Task: estimate the HSE06 result for CeRu4P12 (Im-3).
Answer: calculated largest gap near EF 0.917 eV and calculated energy separation between the highest filled and lowest empty states 0.917 eV
When it is measured, the band gap is 0.08 eV (filled skutterudite, NMR).